Calculated properties

PbCd2S3 (Pmn21) by r2SCAN+rVV10 → calculated energy band gap 1.65 eV
Ca(HSO4)2 (P-1) by hybrid DFT (HSE06) → calculated energy band gap 7.89 eV